formula, symmetry, case, theory, zero-phonon line for electron capture in charge state 0 [eV], "lattice reorganization energy λ (e⁻ capture, initial q = 0) [eV]", mean energy of the phonons coupled to electron capture by a center of charge 0 [meV], lower limit of the Huang-Rhys parameter for electron capture at q = 0, classical electron capture barrier for charge state 0 [eV], vertical emission energy for radiative electron capture by the 0 state [eV]
ordered Mg0.75Cd0.25Te, "P-43m, cubic", "palladium dopant on a magnesium site (PdMg), alloy with an ordered atomic arrangement", HSE06 hybrid DFT, 1.50, 0.23, 22, 10.5, 1.75, 1.27